First-principles data

Compound	Space group	Case	Method	Result
ThRh2B2C	#139	N_B, 1-in-10 replacement	HSE06 hybrid DFT	substitutional energy 3.01 eV
hafnium niobium carbide HfNb3C4	#65	Ta_Nb (site 1 of 2), 1-in-12 replacement	HSE06 hybrid DFT	substitutional energy -0.19 eV
Ti5Re3 intermetallic	#25	-	r2SCAN meta-GGA	formation energy per atom -0.26 eV per atom
niobium molybdenum sulfide NbMoS4	#59	two-dimensional crystal, 1 ML	rev-vdW-DF2	workfunction 6.23 eV
ordered HfS0.5Se1.5	#156	Zr_Hf (next to 6 Se), 1-in-8 replacement	r²SCAN+D3(BJ)	substitutional energy -0.02 eV
D88 pentatitanium trisilicide	-	-	r²SCAN+SOC	near-Fermi-level density of states (DOS, window half-width ≈ 0.4 eV) 0.639 states/eV per atom
Mg6S5Se	#146	-	HSE06 hybrid DFT	atomic volume 23.2 A^3/atom
Ni3Au2CuSn6 intermetallic	#162	(11-20) slab, 3.5-Å-thick slab	GGA-PBEsol	surface energy per unit area 0.96 J m-2